DFT results

1. α-quartz silica (P3_221, no. 154), Cu_i-Ga_Si complex, charge -1, spin 1/2, about C1 symmetry, nucleus: Cu with 2 O at 1.96 to 2.29 Å and 1 Si at 2.34 Å, part of the defect and with the most spin: PBEsol on HSE06 geometries (remark: not checked against measurements; this charge is never the stable one) nuclear quadrupole coupling constant e²qQ/h of ⁶³Cu 29.3 MHz
2. β-Si3N4(0001) surface with 6.0 Si-H and 6.0 NH groups per nm², etch step (*N)2(*NH)SiH + H2O(g) → (*N)2(*NH)Si(OH) + H2(g) (H2O replacing H), 1.50 nm² cell: HSE06-D3(BJ)//r2SCAN+rVV10 (remark: r2SCAN+rVV10 missed its lab check on barriers) activation energy from the adsorbed state 1.79 eV, transition-state energy minus the sum of the isolated reactant energies 1.41 eV, activation energy of the reverse reaction starting from the adsorbed products 2.42 eV, overall barrier height (greatest energy of any state above any preceding one, desorption steps included) 1.79 eV
3. cubic diamond (carbon), Cu_i, neutral, 1 unpaired electron, 1e20 defects/cm³: PBEsol (partly with r2SCAN force constants) + T-matrix and Boltzmann transport (remark: the same calculation in r2SCAN missed its lab check; leaves out scattering by the defect's spin or reorientation; rough, as its electronic state depends on the k-points; the force constants are rough) lattice thermal conductivity at 300 K with defect scattering from force-constant changes only (defect mass neglected) 560 W/m-K
4. bare (101) surface of anatase TiO2, ordered monolayer of the carboxylic acid C7HF5O2 (R-COOH → RCOO* + H*, R = pentafluorophenyl, H* on a surface anion), 2.58 molecules per nm², 1 per cell: optB88-vdW on rev-vdW-DF2 geometries (remark: not checked against measurements) average reaction energy per adsorbate (uncoated surface and gas as reference, negative = favourable) -2.05 eV
5. tetragonal rutile tin dioxide, Mg_i, charge +2, no free-carrier scattering, 1e20 defects/cm³, averaged over directions: HSE06 (partly with r2SCAN force constants) + T-matrix and Boltzmann transport (remark: the same calculation in r2SCAN missed its lab check on dopants that give free carriers; the defect's scattering is probably a little low) kL (T = 300 K, boundary scattering length 20 nm) 9.52 W/m-K, kL (T = 300 K, boundary scattering length 100 nm) 16.2 W/m-K, kL (T = 300 K, boundary scattering length 1000 nm) 24.9 W/m-K
6. rhombohedral yttrium oxyfluoride (R-3m, no. 166), Se_O: HSE06 (remark: a charge may not be stable; the carriers may be the host's own) E_ZPL (hole capture, initial charge -1) 5.96 eV, lattice reorganization energy λ (h⁺ capture, initial q = -1) 1.13 eV, mean phonon energy ħω for hole capture at q = -1 57 meV, lower bound to the Huang-Rhys S factor for hole capture at a centre in charge state -1 19.7, ΔEb (classical, nonradiative hole capture, q = -1) 5.19 eV, peak emission energy Eem for hole capture at charge -1 (if radiative) 4.84 eV
7. a-InGaZnO4 obtained at a quenching rate of 3 K ps⁻¹, O atom (of a hydroxyl; neighbours Zn at 2.00 Å (which has 5 O), Zn at 2.05 Å (4 O), In at 2.21 Å (5 O); H at 1.001 Å; 1.0 Å from the defect) at interstitial H (charge +1; as a hydroxyl; nearest metals Zn at 2.4 Å, Zn at 2.4 Å, In at 2.5 Å, Ga at 2.6 Å and Ga at 2.9 Å), 1 eV broadening, energy scale calibrated to ZnO's measured peak: LAK with a full core hole on r2SCAN geometries (remark: such values missed their lab check; a learned potential made the glass; includes a lasting rearrangement of the glass) rising-edge energy at 0.25 Mb in the O K-edge absorption spectrum 534.01 eV, O K-edge XAS intensity-weighted average energy (IWAE, 528–548 eV) 539.45 eV, O K-edge XANES peak energy (peak 1 of 2) 538.0 eV, position of the 2nd of 2 oxygen K-edge absorption peaks 546.8 eV
8. alpha-gallium nitride, H_i-Mn_Ga complex, charge 0, spin 5/2, about C3v symmetry, nucleus: N with 1 H at 1.01 Å and 3 Ga at 1.95 Å, 2.92 Å from the atom with the most spin: r2SCAN on HSE06 geometries (remark: in a test radical the isotropic part was over 25% off the all-electron value) ¹⁴N Fermi contact hyperfine constant 2.96 MHz, ¹⁴N anisotropic hyperfine constant b (A∥ = a + 2b) 0.81 MHz
9. amorphous In-Ga-Zn-O (In:Ga:Zn = 3:2:1), O atom (bonded to 2 In and 2 Ga; 3.11 Å from the defect) at an O vacancy holding one H (charge -1; as H on metal; the missing O was bonded to 1 In, 1 Ga and 1 Zn; nearest metals In at 1.7 Å, Ga at 1.8 Å, Ga at 2.7 Å, Ga at 3.1 Å and In at 3.7 Å): LAK on r2SCAN geometries (remark: such values missed their lab check; a learned potential made the glass; metals trap two of the electrons, and in HSE06 such forms are almost never as stable as charge +1; includes a lasting rearrangement of the glass) ¹⁷O NMR quadrupolar coupling parameter C_Q -2.04 MHz
10. uncoated wurtzite-phase ZnO (10-10), ordered monolayer of the thiol C6H5F9S (R-SH → RS* + H*, R = 1H,1H,2H,2H-perfluorohexyl, H* on a surface anion), 1.99 molecules per nm², 1 per cell: rev-vdW-DF2 (remark: this kind of calculation missed its lab check; such tilts were far too large) cant angle of the chains from the surface normal 82 deg
11. reaction Ru(acac)2(CO)2* + O* → Ru(acac)(CO)2* + CH3C(O)2CHC(CH3)O* on Ru(10-15) precovered with 5.9 O per nm², 1.69 nm² cell, acac: acetylacetonate: rev-vdW-DF2 (remark: the barrier may be too high, as the path starts above the reactants' lowest state; the saddle has no imaginary mode on a rigid slab; the layer rearranges into a higher form than its reference, and a lower one may exist; the search may have missed a lower arrangement of the layer; DFT didn't follow the whole path) stretched Ru-O bond length in the TS geometry (bond breaking) 2.25 Å, C-O bond length in the transition state (forming bond) 2.82 Å, net Bader charge of the adsorbate at the transition state -1.80 e, ZPE correction to Ea,fwd -0.07 eV
12. gaseous PtF(acac), name: (acetylacetonato)fluoroplatinum: ωB97M-V without VV10//ωB97X-D3(BJ) (remark: not checked against measurements) electronic contribution to the mean static polarizability 15.7 Å³